Crystal; Case; Method; Remark; Segregation energy from a substitutional site in bulk Ir (negative if bound) [eV]
Cu at the Σ9 (114)[1-10] symmetric tilt grain boundary in fcc Ir; substituting for Ir 3.0 Å from the boundary plane, one solute atom per 1.25 nm²; r2SCAN; this method missed its lab check; -0.35
aluminum at the coincidence-lattice interface between Ir(111) and the N-terminated (000-1) face of wurtzite-structure AlN; preferred interstitial site, one solute in every 0.77 nm², 4:3 surface cells coincident, 30° twist, AlN lattice strained by 1% and 1%; r2SCAN; "not checked against measurements; an idealized interface, with no sites tried inside the AlN"; -0.31